Ge2Ni2Pt5Si2 (space group P3m1) by PET-OMat-S (machine-learned potential) → atomic volume 15.5 A^3/atom